DFT results

HgInAsSe [R3m, no. 160]
functional: r2SCAN+D3(BJ)
remark: doubtful: it includes the strain energy of another functional's geometry
E$_{form}$: -0.34 eV per atom

MgZnSe2 [P3m1]
functional: LDA
E$_{form}$: -0.92 eV per atom

Pb$_2$Cd$_2$SeTe$_3$ [Pmm2, no. 25]
functional: LDA
remark: doubtful: it includes the strain energy of another functional's geometry
E$_{form}$: -0.32 eV per atom

W$_2$Ta$_3$Ni [P4/mmm, no. 123]
functional: r2SCAN+rVV10
E$_{form}$: 0.11 eV per atom